We ran HSE06 on K2CAs2 (space group C2/m) and found that its average K nearest-neighbor distance is 3.046 Å.
When CsKCAs2 (space group C2/m) (4 + 4 superlattice) is calculated with HSE06, the average K nearest-neighbor distance is 3.059 Å and the average Cs nearest-neighbor distance is 3.347 Å.